compound, symmetry, system, method, remark, result
surface decomposition of WO2F2* to WOF2* + O* on the Si termination of tetragonal-phase WSi2(112), -, -, r2SCAN+rVV10//rev-vdW-DF2, this method puts whole depositions too far uphill; the surface itself rearranges, reaction energy (each species adsorbed separately) 0.69 eV
Sn_4 on unpassivated Si(100) p(2×2) (buckled-dimer reconstruction), -, "minimum-energy configuration found, non-reacted with the surface", r2SCAN+rVV10, this method missed its lab check; may include a change of the surface itself; the flat form isn't level, binding energy per atom against isolated adatoms (positive if bound) 0.29 eV; energy to detach one atom as an isolated adatom 0.09 eV
HfZrO4, Pc, "F on O's site next to N on O's site, an ordered alloy, in its lowest form at each charge", DFT-r2SCAN, its two charges lie on unlike sites or axes; not checked against measurements, transition level above valence band (+2/0) 0.91 eV; pressure coefficient of the transition level's height above the valence band (+2/0) -11 meV/GPa; pressure coefficient of the transition level's depth below the conduction band (+2/0) 24 meV/GPa
the gas-phase dissociative electron attachment e⁻ + RuCpEt(CO)2 → RuCp(CO)2⁻ + C2H5, -, -, ωB97M-V//ωB97X-D3(BJ), not checked against measurements, thermochemical threshold energy at 0 K 0.48 eV